| formula | space group | theory | remark | atomic volume [Å^3/atom] |
|---|---|---|---|---|
| YScAg | I4mm | HSEsol | - | 24.2 |
| AgCaAsS4 | I-4 | BEEF-vdW | - | 26.5 |
| TaTiW4Mo2 | P-4m2 | r2SCAN+D3(BJ) | - | 15.8 |
| Ti2CSb | P63/mmc | DFT-LDA | - | 14.2 |
| Sn2PbSi | R3m | r2SCAN+rVV10 | - | 32.1 |
| Au4Cu | I4/mmm | DFT (PBEsol) | - | 15.9 |
| Mn2FeGe | F-43m | HSE06 hybrid DFT | doubtful | 15.1 |
| ScIrCu | Cmcm | PET-OMAD-S (machine-learned potential) | - | 15.6 |